First-principles data

DFT-PBEsol gives Hf substituting for Zr (HfZr) (site 3 of 3) in Zr₅Ru in #123 (1/20 substitution) a density of states within about 0.4 eV of the Fermi energy of 1.106 states/eV per atom.
PET-MAD-S 1.6 (machine-learned potential) gives Ta substituting for Zr (TaZr) (site 1 of 2) in Zr₄SnS₈ in #166 (1/8 substitution) a substitution energy E_sub of 2.5 eV.
r²SCAN+D3(BJ)-ATM gives Ge substituting for Mg in LiNbO3-type MgTiO3 in R3c (1 in 8) a calculated energy of the lowest unoccupied state relative to the highest occupied state of 1.585 eV.
r²SCAN+D3(BJ) gives Be₂HgZnSe₄ in #8 a mean clamped-ion dielectric constant of 6.854 and a long-wavelength refractive index n∞ averaged over polarisation directions of 2.618.
DFT-r2SCAN gives NbCr₆SnGe₅ in #187 a crystal density of 7.915 g cm⁻³, a mean nearest-neighbour distance of 2.523 Å, a unit-cell edge length a of 5.027 Å, a unit cell dimension c of 8.501 Å, a Ge–neighbour distance averaged over the 6 closest atoms of 2.553 Å and a Sn–neighbour distance averaged over the 6 closest atoms of 2.638 Å.
DFT-r2SCAN gives a (010)-oriented surface of Pt₂NiCuAl₆ in #8 (film 6.2 angstroms in thickness) a vacuum work function of 4.7 eV.
PET-OMat-S (machine-learned potential) predicts that CaCo₂Si₂N in #139 has a Voigt–Reuss–Hill shear modulus of 65.89 GPa, a VRH-averaged elastic modulus E of 171.4 GPa, an elastic constant C11 of 190.0 GPa, an elastic constant C12 of 99.80 GPa, an elastic constant C13 of 105.9 GPa and an elastic constant C33 of 322.3 GPa.
HSE12s predicts that a 2D form of Zr₃TiS₈ in #166 (1 layer thick) has a calculated smallest valence-to-conduction band gap at the same k-point of 1.579 eV.
DFT-r2SCAN predicts that SrLa3Ti4O12 in Pmm2 has a density of states within about 0.4 eV of the Fermi energy of 0.382 states/eV per atom.
optB88-vdW predicts that a (100)-oriented surface of Co₂Al in #65 (film 8.0 angstroms in thickness) (remark: doubtful: it includes the strain energy of another functional's geometry) has a surface energy of 2.3 J m⁻².
HSE06+D3(BJ) predicts that a 2D form of SbSeCl in #11 (2 ML) has an electron affinity χ of 4.8 eV.
optB86b-vdW gives a neutral In vacancy (site 3 of 3) in In3Al2P4Sb in Cm (30-atom cell) (remark: doubtful) a net spin magnetisation per cell of 1.001 Bohr magnetons.